r²SCAN+rVV10 predicts that a free-standing (111) film of 5 cation layers cut from non-polar orthorhombic (Pbcn) HfO2 (indexed on a 4.9 × 5.7 × 5.2 Å cell, with 2 × (O replaced by 2 F) on each face per 48 Å² cell) (remark: not checked against measurements) has a layer-averaged bond length for cation layer 1 (layer 1 outermost, both faces averaged) of 2.043 Å, a layer-averaged bond length for cation layer 2 (layer 1 outermost, both faces averaged) of 2.081 Å and a layer-averaged bond length for cation layer 3 (layer 1 outermost, both faces averaged) of 2.080 Å.
r²SCAN ΔSCF on r²SCAN+rVV10 geometries gives a Co atom (bonded to 7 C, and to Cu of the surface) of intact adsorbed CoCp(CO)2 on bare Cu(111) (coverage 1.14 per nm²) (remark: not checked against measurements; less sure for a transition metal in a compound) a core-level Co 2p3/2 binding-energy shift (relative to Co bonded to 7 C in gaseous CoCp(CO)2, after adding the adsorbate-free surface's work function) of -2.53 eV, an initial-state part of the Co 2p3/2 shift (relative to Co bonded to 7 C in gaseous CoCp(CO)2, after adding the adsorbate-free surface's work function) of 0.87 eV and a final-state (screening) part of the Co 2p3/2 shift (relative to Co bonded to 7 C in gaseous CoCp(CO)2, after adding the adsorbate-free surface's work function) of -3.40 eV.
r²SCAN ΔSCF on r²SCAN+rVV10 geometries predicts that a C atom (in C4H12N, which has no bond to the surface; bonded to 2 H, N and C; one of 2 alike) of reacted HNEt2 (turned into C4H12N (with H from the slab, with no bond to the surface)) on α-cristobalite SiO2 (101) with silanol number α_OH = 4.9 nm⁻² (single silanols) (adsorbed at a surface density of 0.61 × 10¹⁴ per cm²) (remark: not checked against measurements; other products may be lower) has a core-level C 1s binding-energy shift (relative to C bonded to 2 H, N and C in gaseous HNEt2) of 0.77 eV, an initial-state part of the C 1s shift (relative to C bonded to 2 H, N and C in gaseous HNEt2) of 1.53 eV and a final-state (screening) part of the C 1s shift (relative to C bonded to 2 H, N and C in gaseous HNEt2) of -0.76 eV.
HSE06-D3(BJ)//r²SCAN+rVV10 gives an inhibitor layer of aniline (bound by aniline → C6H6N* + H*, opening a bond of the surface) on OH/H-terminated Si(100)-(2×1) (one of each per dimer, all OH on the same side of the dimer row) (1.18 nm² periodic slab model) (remark: r2SCAN+rVV10 missed its lab check on layers' densities and losses; this layer may not form) a number of molecules per unit area at saturation (until sites run out or further molecules gain over 0.5 eV less than the first) of 2.5 molecules per nm².
harmonic transition-state theory on optB88-vdW//rev-vdW-DF2 gives cyclo[C(CHCH3)CHCHCHCH]_ads → cyclo[C(CHCH2)CHCHCHCH]_ads + H_ads at the ruthenium (0001) surface (remark: the same calculation in rev-vdW-DF2 missed its lab check on barriers) a log10 of the rate constant of the forward reaction in s⁻¹ at 200 °C of 6.9, a log10 of the rate constant of the forward reaction in s⁻¹ at 300 °C of 7.9, a log10 of the rate constant of the forward reaction in s⁻¹ at 400 °C of 8.7, a log10 of the backward rate constant in site⁻¹ s⁻¹ at 300 °C and unit coverages of 4.9 and a base-10 logarithm of the reactive sticking coefficient at 300 °C of 0.0.
PBE0-D3(BJ) gives gaseous Zr(NH2)3(NMe2) a dipole moment of 0.34 D, a highest occupied molecular orbital eigenvalue, ε_HOMO of -6.16 eV, a computed HOMO-LUMO separation of 5.76 eV, a ZPE of 404.8 kJ mol⁻¹, a S°_298 of 468 J/(mol K) and a harmonic frequency of the strongest IR band of 611 cm-1.
RPBE//rev-vdW-DF2 gives *CH3CH(CH3)OH → *CH3CH(CH2)OH + *H over W(110) an activation energy (E_a) relative to the adsorbed reactant state of 0.90 eV and a transition-state energy relative to the gas-phase reactant of 0.65 eV.
RPBE on rescaled r²SCAN geometries predicts that a free-standing (110) nanofilm (thickness 0.67 nm) of Rh (rhodium) (space group Fm-3m, #225) (slab of 5 atomic layers, ordered N adlayer (9.8 atoms/nm²) on the top surface, 300 K, transport along [1-10]) (remark: not checked against measurements; functionals differ widely on its moments) has a ballistic Landauer conductance per unit width at μ − E_F = -0.2 eV of 13.3 G₀/nm, a ballistic Landauer conductance per unit width at μ − E_F = -0.1 eV of 12.3 G₀/nm, a ballistic Landauer conductance per unit width at μ − E_F = +0.1 eV of 11.7 G₀/nm and a ballistic Landauer conductance per unit width at μ − E_F = +0.2 eV of 11.6 G₀/nm.
LAK on r²SCAN geometries predicts that an H atom (neighbours Zn at 1.82 Å (which has 4 O), In at 1.84 Å (4 O); nearest O at 2.50 and 2.54 Å) at an O vacancy holding two H (charge 0; as two H on metals; the missing O was bonded to 2 In, 1 Ga and 1 Zn; nearest metals In at 2.1 Å, Zn at 2.2 Å, Ga at 2.3 Å, In at 2.6 Å and Zn at 3.0 Å) in amorphous-phase InGaZnO4 (remark: such values missed their lab check, which had only other elements; a learned potential made the glass; the sign means little, as η is near 1) has a C_Q(²H) of 0.038 MHz and a η_Q of 0.89.
HSE06 gives the V_Si defect in 4H-silicon carbide (Si(k) site, total magnetization 2 μ_B (q = -2) and 1 μ_B (q = -3)) a (2-/3-) level relative to the valence band maximum of 2.68 eV and a (2-/3-) level's depth below the conduction band minimum of 0.46 eV.
optB88-vdW//rev-vdW-DF2 gives the reaction MoCl* → Mo* + Cl* on Si-terminated hexagonal MoSi2(10-11) (remark: this method puts whole depositions too far uphill) a reaction energy for separately adsorbed reactants and products of 0.71 eV.
r2SCAN predicts that an In atom (bonded to 6 O; 2.78 Å from the defect) at interstitial H (charge -1; as a hydroxyl; nearest metals In at 2.6 Å, In at 2.7 Å, In at 2.8 Å, In at 2.9 Å and In at 3.1 Å) in a-InGaO (In:Ga = 3:1) (remark: not checked against measurements; a learned potential made the glass; it may ionize in a larger cell; metals trap two of the electrons, and in HSE06 such forms are almost never as stable as charge +1; without the cell's charged background, about 0.2 eV higher per unit of positive charge; with the core hole its sign may differ) has an In 1s XPS binding energy shift (initial-state approximation) referenced to the mean of all In sites in the defect-free film of 0.22 eV and an In 1s binding energy shift in the initial-state approximation, relative to the same atom without the defect of 0.15 eV.
DD-PBE0 on r²SCAN+rVV10 geometries gives rock-salt MgO with 2 Be for Mg in 16 formula units (one quasi-random cell, (111) film at -1% biaxial strain, space group P1) (remark: not checked against measurements) a computed band gap of 8.01 eV.
PBEsol ΔSCF on r²SCAN+rVV10 geometries predicts that a surface O atom (bonded to H and Zr, and to Hf of the adsorbate; 0.4 Å above the adsorbate-free surface's top heavy atom) beside the adsorbed product of the step O-H* + HfCl4 → O-HfCl3* + HCl on hydroxylated m-ZrO2(-111) at a bridging OH coverage of 4.5 nm⁻² (adsorbed at a surface density of 0.75 × 10¹⁴ per cm²) (remark: its lab check passed, but had no case like this; the product may have lower forms) has an E_B(O 1s) (adsorbate-free surface E_vac = 0, calibrated to one experimental line) of 536.56 eV and a ΔE_B(O 1s) relative to the substrate line of 1.73 eV.
r²SCAN+rVV10 on rescaled PBEsol geometries gives the A-type step on the (111) surface of CoSi2 (cobalt disilicide) (fluorite structure, unreconstructed, full Si-Co-Si trilayer termination, stoichiometric single-layer step on vicinal (335), terrace width 11.9 Å, second most stable edge in PBEsol at midpoint chemical potentials, lowest-coordinated edge atom 5-fold Si) (remark: such dipoles came out smaller than the few measured ones) an electric dipole moment of one repeat length of step (positive for work function change ΔΦ < 0) of 0.341 D.
r²SCAN on r²SCAN+rVV10 geometries predicts that a surface Al atom (bonded to 8 Ni and 5 Al, and to N of the adsorbate; 2.0 Å below the adsorbate-free surface's top heavy atom) beside reacted NF3 (split into N (on Al and Ni) and 3 × F (on Al)) on pristine NiAl(110) (adsorbed at a surface density of 1.08 × 10¹⁴ per cm²) (remark: other products may be lower) has a Q_Bader of Al (ground state) of 1.92 e and a Bader charge of Al with the core hole (hole charge included) of 0.51 e.
PBEsol on r²SCAN+rVV10 geometries gives H⁺ bound to O at the 180° (100) domain wall in orthorhombic Pca2_1 Hf0.5Zr0.5O2 (tetragonal mode preserved across the wall, polar layers in registry, layered cation order along c, q = +1, defect at (0.25, 0.25, 0.25) in the nonpolar parent cell, 4-fold coordinated O site, one defect per 51 Å² of wall, wall motion with O remaining in its cation tetrahedron) (remark: not checked against measurements; depends on the cell's width) an activation energy for motion of an equal area of pristine domain wall of 0.294 eV.
DD-PBE0 on HSE06 geometries gives C on O's site next to N on O's site in α-Al2O3 (space group R-3c) (charge +1, spin 1, about C1 symmetry, nucleus: Al with 5 O at 1.85 to 2.02 Å and 1 N at 2.05 Å, 2.71 Å from the atom with the most spin) (remark: the ground state is unsure; the isotropic part lacks core polarization) an isotropic hyperfine parameter a for ²⁷Al of 24.5 MHz and a b(²⁷Al) = (A_∥ − A_iso)/2 of 2.41 MHz.
optB88-vdW//rev-vdW-DF2 predicts that the reaction CH2CCH* → CH2C* + CH* on Al/Rh-terminated RhAl(110) (remark: the same calculation in rev-vdW-DF2 missed its lab check) has an activation energy (E_a) relative to the adsorbed reactant state of 1.75 eV.
HSE06 on r²SCAN+rVV10 geometries gives the antipolar Pbca phase of ZrO2 with Gd substituted on 6.25% of the cation sites and 1.56% of the O sites vacant for charge compensation (coherent with the (001) plane of the polar phase at +3% biaxial strain, in its own most stable orientation, one SQS supercell (Zr30Gd2O63)) (remark: not checked against measurements; 4f levels left out) a computed band gap (counting any defect levels) of 4.96 eV.
r2SCAN predicts that a Zn atom (bonded to 5 O at 2.01 to 2.15 Å) in amorphous In-Zn oxide (In:Zn = 1:5) (defect-free, quenched sample 2) (remark: such values missed their lab check; a learned potential made the glass) has a nuclear quadrupole coupling constant C_Q of ⁶⁷Zn of 16.2 MHz and a η_Q of 0.84.
PBE0-D3(BJ) gives gaseous FeF (remark: a ground state's spin is unsure) a Fe-L bond length (L bound through F) of 1.777 Å, an intrinsic atomic orbital (IAO) charge of the central Fe atom of 0.77 e and a net Bader charge on the Fe center of 0.74 e.
r2SCAN gives a Zn atom (bonded to 4 O; 3.62 Å from the defect) at an O vacancy (charge 0; the missing O was bonded to 2 In and 2 Ga; nearest metals Ga at 1.5 Å, Ga at 1.7 Å, In at 2.3 Å, In at 2.4 Å and Ga at 3.4 Å) in amorphous In-Ga-Zn oxide (In:Ga:Zn = 4:1:1) (remark: not checked against measurements; a learned potential made the glass; the structure isn't a minimum in HSE06; with the core hole its sign may differ) a Zn 1s XPS binding energy shift (initial-state approximation) referenced to the mean of all Zn sites in the defect-free film of 0.44 eV and a Zn 1s binding energy shift in the initial-state approximation, relative to the same atom without the defect of 0.04 eV.
r²SCAN with HSE06 band edges predicts that the N_i defect in α-calcium fluoride (remark: a lower state may be missing; the carriers may be the host's own; a charge may not be stable) has a maximum stable charge state of 2 e.
LAK + Boltzmann transport with a constant relaxation time predicts that Au5Ba (space group P6/mmm, #191) (after r2SCAN structural relaxation) (remark: the same calculation in r2SCAN missed its lab check on Hall coefficients for a constant mean free path; a component's sign depends on the scattering that is assumed; so anisotropic that a polycrystal's value can lie far from the mean) has an ordinary low-field Hall coefficient R_H for B ∥ a at 295 K (negative for electrons) of -0.303 ×10⁻¹⁰ m³/C, a low-field ordinary Hall coeff. (295 K, B ∥ c, n-type negative) of -4.34 ×10⁻¹⁰ m³/C and a directionally averaged low-field Hall coefficient R_0 at T = 295 K of -1.65 ×10⁻¹⁰ m³/C.
HSE06 (relaxed in HSE06) gives Cl occupying the oxygen site in amorphous 1:3:6 In-Ga-Zn oxide (mean over sites, E_F = E_c, versus ½Cl2 and ½O2) (remark: a learned potential made the glass; not checked against measurements; some of its traps are shallow in r2SCAN, and may ionise in a larger cell) a charged-state formation energy (q = -1) of 2.48 eV.
scalar-relativistic LDA predicts that a pair of neutral In and Te atoms in vacuum (lowest state found, impact parameter b = 0, vs. E_cm) (remark: not checked against measurements) has a distance of closest approach at 1000 eV of 0.730 Å and a distance of closest approach at 3000 eV of 0.527 Å.
HSE06 predicts that Si migration by the interstitial mechanism in wurtzite ZnO (space group P63mc) (path: the lowest for long-range travel within one plane, charge +4) (remark: a rival form or path lies close; not checked against measurements) has a pressure derivative of the migration barrier, dE_m/dP of 12.5 Å³, a rate of change of the diffusion barrier with equibiaxial tensile strain in the (001) plane of -46 meV/%, a minimum strain derivative of the migration barrier over orientations, uniaxial stress along [100] (tensile strain positive) of -60 meV/% and a (∂E_m/∂ε)_max over orientations, uniaxial stress along [100], tension positive of 11 meV/%.
PBEsol gives the band of the umbrella of SiH3 bonded to N (mixed with the antisymmetric deformation of SiH3 bonded to N; one mode per cell) at the reacting site after the step N-H* + SiH3(NiPr2) → N-SiH3* + HNiPr2 on (0001) face of beta-Si3N4 carrying 6.0 NH2 sites and 6.0 NH sites per nm² (slab model with a cell area of 1.5 nm²) (remark: such values missed their lab check in r2SCAN+rVV10; the product may have lower forms) a harmonic vibrational frequency of 946 cm-1.
PBEsol predicts that wurtzite AlN with Mg on 16.7% of the cation sites and Zr on 16.7% of the cation sites ((0001) film at 0% biaxial strain, one quasi-random Al32Mg8Zr8N48 cell) (remark: not checked against measurements) has an a-axis length of 3.251 Å and a lattice parameter c of 5.034 Å.
CCSD(T)//ωB97X-D3(BJ) gives SH⁻ formation from B(SH)2 by gas-phase DEA with loss of neutral B(SH) (remark: not checked against measurements) a thermochemical threshold at 0 K of 1.03 eV.
r2SCAN predicts that the N_O–Si_In complex in bixbyite indium oxide (charge 0, C1 symmetry, atom: the defect's Si, with 3 O and 1 N as neighbours) (remark: the structure may be metastable in r2SCAN) has an Einstein wavenumber ν̃_E in the stiffest direction with the remaining atoms held fixed of 562 cm-1, an Einstein wavenumber along the intermediate principal axis (all other atoms fixed) of 537 cm-1 and a ν̃_E (softest axis, all other atoms fixed) of 512 cm-1.